rock-salt PbSe (Fm-3m, cubic), substitutional Er impurity at the Pb site, with chemical potentials relative to the elements of 0 eV for Er and 0 eV for Pb
functional: r2SCAN+rVV10 with HSE06 band edges + a hydrogenic model with r2SCAN's band mass
remark: the guest's 4f shell is frozen; not checked against measurements
formation energy (charge 0, Fermi level at VBM): -3.26 eV

rutile SnO2 (P42/mnm), Ta on Sn's site next to a vacancy of Sn, charge -2, spin 1/2, about C1 symmetry, nucleus: Sn with 6 O at 2.02 to 2.08 Å, 2.07 Å from the atom with the most spin
functional: r2SCAN on HSE06 geometries
site spin magnetisation (Voronoi-cell integration): -0.007 electrons

single-layer α-In<sub>2</sub>Se<sub>3</sub>-structured Al<sub>2</sub>S<sub>2</sub>Se with atomic planes S/Al/S/Al/Se from the bottom up, polar AbBaC arrangement on the lattice of the polar form, which has its tetrahedrally coordinated metal below
functional: DFT-PBEsol
remark: not checked against measurements
total-energy difference E − E(polar): 5.56 meV per 5-atom cell

silicon-I, Tc<sub>Si</sub>, spin magnetic moments of 1 and 0 μB in charge states 0 and -1, respectively
functional: DD-r2SCAN
generalised configuration coordinate offset ΔQ between the 0 and -1 charge states: 0.63 amu^½ Å
maximum atomic displacement between charge states 0 and -1: 0.04 angstrom

β-silicon carbide, B<sub>C</sub>–H<sub>i</sub> center, 3C polytype, charge +1, spin 1/2, about C2v symmetry, nucleus: C with 4 Si at 1.88 to 1.90 Å, 3.1 Å from the atom with the most spin, mean of 2 alike
functional: DFT-HSE06
remark: probably depends on the cell's size
A<sub>iso</sub>(¹³C): 9.39 MHz
¹³C anisotropic hyperfine parameter b (A∥ = a + 2b): 8.32 MHz
site spin magnetisation (Voronoi-cell integration): 0.075 electrons
net s-electron spin within the atom's projector augmented-wave sphere: 0.003 electrons
PAW-sphere p spin population of the atom: 0.046 electrons

monoclinic HfO2 (P21/c), Br on O's site, charge +2, spin 1/2, on the O site with 3 Hf at a mean 2.08 Å, about C1 symmetry, nucleus: O with 3 Hf at 2.08 to 2.14 Å, 5.29 Å from the atom with the most spin
functional: r2SCAN on HSE06 geometries
remark: this charge is never the stable one
¹⁷O quadrupole coupling constant: 2.06 MHz
site spin magnetisation (Voronoi-cell integration): 0.028 electrons

the reaction Pt(CH3)3(Cp)* + O* → Pt(CH2)(CH3)2(Cp)* + OH* on Pt(111)
functional: harmonic transition-state theory on RPBE//rev-vdW-DF2
log10 of the forward rate constant in site⁻¹ s⁻¹ at 200 °C and unit coverages: 2.0
log10 of the forward rate constant in site⁻¹ s⁻¹ at 300 °C and unit coverages: 3.8
log10 of the forward rate constant in site⁻¹ s⁻¹ at 400 °C and unit coverages: 5.1

amorphous InGaZnO<sub>4</sub> surface carrying 6.9 × 10¹⁴ OH/cm², band of the bend of OH bonded to Ga and In (the lower in wavenumber of 2 such; one mode per cell) at the reacting site before the step O-H* + O-SiMe2(NMe2)* → (O)2SiMe2* + HNMe2 (earlier: SiMe2(NMe2)2 binds at O-H and loses NMe2 as HNMe2), A<sub>cell</sub> = 1.2 nm²
functional: rev-vdW-DF2
remark: not checked against measurements; one small patch, and a learned potential made the glass
out-of-plane IR intensity per cell: 7.7 km/mol

amorphous In-Zn oxide (In:Zn = 2:1), O atom (bonded to 2 In and 2 Zn; 3.86 Å from the defect) at interstitial H (charge +1; as a hydroxyl; nearest metals Zn at 2.4 Å, In at 2.6 Å, In at 2.8 Å, In at 2.9 Å and In at 3.0 Å)
functional: DFT-r2SCAN
remark: not checked against measurements; a learned potential made the glass; the structure isn't a minimum in HSE06; without the cell's charged background, about 0.2 eV higher per unit of positive charge; with the core hole its sign may differ
initial-state O 1s core-level binding energy shift relative to the O average in the defect-free film: -0.12 eV
O 1s binding energy shift in the initial-state approximation, relative to the same atom without the defect: 0.02 eV

H adatom on Si-precovered (17.7 per nm²), Si-terminated Mo<sub>3</sub>Si(110), lateral cell area: 1.35 nm²
functional: rev-vdW-DF2
remark: the surface itself rearranges; the layer rearranges into a lower form than its reference; the search may have missed a lower arrangement of the layer
smallest bond length between H of the adsorbate and Si of the surface: 1.52 angstrom

the reaction 2 Al(C2H5)3(g) + 1/3 Ru3(CO)12(g) → RuAl2(s) + 6 C2H4(g) + 4 CO(g) + 3 H2(g)
functional: ωB97M-V with measured sublimation enthalpies and rev-vdW-DF2's formation energy of the solid
remark: this method missed its lab check
reaction enthalpy ΔH at T = 298 K: 4.44 eV

the reaction HI* → H* + I* on Co/Si-terminated CoSi(100) precovered with 6.0 I per nm², 1.17 nm² cell
functional: r2SCAN+rVV10//rev-vdW-DF2
remark: the same calculation in rev-vdW-DF2 missed its lab check on clean surfaces' barriers; the slab's lower magnetic state isn't used
E<sub>TS</sub> − E<sub>IS</sub>, with the adsorbed reactant as initial state: 0.71 eV
activation energy of the reverse reaction from the separately adsorbed products: 0.87 eV
E<sub>a</sub>,app (from the gas-phase reactant): 0.34 eV